First-principles data

At the DFT-HSE06 level, a missing O atom (v(O)) in MgO (magnesium oxide) (remark: further charges may be stable) shows a transition level above valence band (+2/+1) of 2.52 eV, a transition level below conduction band (+2/+1) of 4.02 eV, a transition level above valence band (+1/0) of 3.77 eV and a transition level below conduction band (+1/0) of 2.77 eV.